Calculated properties

amorphous SiO2 with 4.1 OH/nm², dimethylbis(methylcyclopentadienyl)hafnium adsorbed, supercell area of 1.45 nm² | transition-state theory on optB88-vdW//r2SCAN+rVV10 (remark: not checked against measurements; one patch of a glass that a learned potential made; the slab has a lower form) | activation energy of non-dissociative desorption at 250 °C (Arrhenius) 1.18 eV | log10 of the rate coefficient for molecular desorption in s⁻¹ at 150 °C 3.2 | log10 of the rate coefficient for molecular desorption in s⁻¹ at 250 °C 5.9 | log10 of the rate coefficient for molecular desorption in s⁻¹ at 350 °C 7.7 | log10 of the rate coefficient for molecular desorption in s⁻¹ at 450 °C 9.0
amorphous Si3N4 with 4.3 NH2 and 4.3 NH per nm², iodoethane adsorbed, 1.16 nm² cell | transition-state theory on optB88-vdW//r2SCAN+rVV10 (remark: not checked against measurements; one patch of a glass that a learned potential made; the slab has a lower form) | activation energy of non-dissociative desorption at 250 °C (Arrhenius) 0.55 eV | log10 of the rate coefficient for molecular desorption in s⁻¹ at 150 °C 9.9 | log10 of the rate coefficient for molecular desorption in s⁻¹ at 250 °C 11.1 | log10 of the rate coefficient for molecular desorption in s⁻¹ at 350 °C 12.0 | log10 of the rate coefficient for molecular desorption in s⁻¹ at 450 °C 12.6